First-principles data

[r²SCAN] Sr5Pt3 [P4/ncc, no. 130]: DOS at EF with SOC = 0.37 per eV per atom
[r²SCAN] Li2MgIr [P-43m, no. 215]: DOS at EF with SOC = 0.36 per eV per atom, E_coh with spin-orbit coupling = 2.94 eV per atom
[r²SCAN] La3CuSn2 [Pnma, no. 62]: DOS at EF with SOC = 0.44 per eV per atom
[r²SCAN] Ba3Pd3Sn2 [Pnma]: DOS at EF with SOC = 0.47 per eV per atom
[r²SCAN] Zr2Ta3Si4 [P21/c, no. 14]: DOS at EF with SOC = 0.31 per eV per atom, E_coh with spin-orbit coupling = 6.68 eV per atom
[r²SCAN] La3Ir2Ga4 [C2/m, no. 12]: DOS at EF with SOC = 0.67 per eV per atom
[r²SCAN] SrIrGe2 [Cmcm, no. 63]: DOS at EF with SOC = 0.42 per eV per atom
[r²SCAN] Pd3Pt7Cu2 [P2/m]: DOS at EF with SOC = 1.29 per eV per atom
[r²SCAN] La2MgPt3Zn4 [P-4m2]: DOS at EF with SOC = 0.52 per eV per atom, E_coh with spin-orbit coupling = 3.83 eV per atom
[r²SCAN] La2Ir3PtGe4 [P-4m2, no. 115]: DOS at EF with SOC = 0.49 per eV per atom
[r2SCAN+rVV10] La6FeBi2 [P-62m, no. 189]: DOS at EF with SOC = 1.30 per eV per atom
[r²SCAN] BiRhTe [P21/c, no. 14]: DOS at EF with SOC = 0.24 per eV per atom